Task: estimate the HSE06 on r2SCAN geometries result for an H on metal at an O vacancy holding one H (charge +1) in amorphous gallium zinc oxide with an atomic Ga:Zn ratio of 5:1 (remark: such values missed their lab check, which had only other elements; a learned potential made the glass; some sites include a lasting rearrangement of the glass).
Answer: size of the quadrupole coupling C_Q of ²H, mean over the 3 sites where it's bonded to 1 Ga and 1 Zn 0.082 MHz

Task: estimate the HSE06 on r2SCAN geometries result for an H on metal at an O vacancy holding one H (charge -1; with two electrons trapped on metals) in amorphous In-Ga-Zn oxide (In:Ga:Zn = 2:1:3) (remark: such values missed their lab check, which had only other elements; a learned potential made the glass; most sites may ionize in a larger cell; some sites aren't minima in HSE06; some sites include a lasting rearrangement of the glass; most sites are probably less stable than at charge +1).
Answer: mean abs(C_Q) for ²H over 25 sites 0.057 MHz, lowest absolute value of C_Q(²H) across 25 sites 0.035 MHz, highest absolute value of C_Q(²H) across 25 sites 0.091 MHz, 1σ variation over 25 sites in the unsigned ²H NMR quadrupolar coupling C_Q 0.013 MHz, mean ²H abs(C_Q), 4 sites bonded to 2 In 0.046 MHz and size of the quadrupole coupling C_Q of ²H, mean over the 5 sites where it's bonded to 1 In and 1 Zn 0.066 MHz

Q: What does LAK on r2SCAN geometries give for a hydroxyl's H at interstitial H (charge +1) in amorphous In-Ga-Zn oxide (In:Ga:Zn = 1:3:2) (remark: such values missed their lab check, which had only other elements; a learned potential made the glass; some sites include a lasting rearrangement of the glass)?
A: The mean abs(C_Q) for ²H over 35 sites is 0.241 MHz, the lowest absolute value of C_Q(²H) across 35 sites is 0.161 MHz, the highest absolute value of C_Q(²H) across 35 sites is 0.298 MHz, the 1σ variation over 35 sites in the unsigned ²H NMR quadrupolar coupling C_Q is 0.041 MHz, the mean magnitude of the nuclear quadrupole coupling constant C_Q of ²H over the 3 sites whose O is bonded to 2 Ga is 0.225 MHz and the unsigned quadrupolar coupling C_Q of the ²H nucleus, average of the 5 sites where its oxygen atom has bonds to 1 Ga and 1 Zn is 0.257 MHz.

Task: estimate the r²SCAN result for an H on metal at an O vacancy holding one H (charge -1; with two electrons trapped on metals) in amorphous mixed oxide of indium, gallium and zinc in the atomic proportions 5:1:6 (remark: such values missed their lab check, which had only other elements; a learned potential made the glass; most sites may ionize in a larger cell; some sites aren't minima in HSE06; some sites include a lasting rearrangement of the glass; most sites are probably less stable than at charge +1).
Answer: size of the quadrupole coupling C_Q of ²H, mean over the 10 sites where it's bonded to 1 In and 1 Zn 0.060 MHz and mean ²H abs(C_Q), 3 sites bonded to 2 Zn 0.073 MHz

Task: estimate the HSE06 on r2SCAN geometries result for a hydroxyl's H at interstitial H (charge +1) in amorphous In-Zn oxide (In:Zn = 1:5) (remark: such values missed their lab check, which had only other elements; a learned potential made the glass; some sites include a lasting rearrangement of the glass).
Answer: mean abs(C_Q) for ²H over 27 sites 0.224 MHz, lowest absolute value of C_Q(²H) across 27 sites 0.128 MHz, highest absolute value of C_Q(²H) across 27 sites 0.310 MHz, 1σ variation over 27 sites in the unsigned ²H NMR quadrupolar coupling C_Q 0.057 MHz, unsigned quadrupolar coupling C_Q of the ²H nucleus, average of the 6 sites where its oxygen atom has bonds to 1 In and 2 Zn 0.218 MHz and mean magnitude of the nuclear quadrupole coupling constant C_Q of ²H over the 19 sites whose O is bonded to 3 Zn 0.228 MHz